First-principles data

Within rev-vdW-DF2, Ti(N(CH3)2)2Cl2 adsorbed on Al-terminated Al3Ti(110) precovered with 17.1 H per nm² (1.4 nm² cell) (remark: the layer rearranges into a higher form than its reference, and a lower one may exist; the search may have missed a lower arrangement of the layer) is found to have a shortest adsorbate-to-substrate Ti–Al bond distance of 2.75 Å, a shortest adsorbate-to-substrate N–Al bond distance of 1.98 Å, a shortest adsorbate-to-substrate Cl–Al bond distance of 2.31 Å, a maximum Ti-N bond length within the adsorbate of 2.16 Å, a maximum C-N bond length within the adsorbate of 1.49 Å and a maximum Ti-Cl bond length within the adsorbate of 2.56 Å.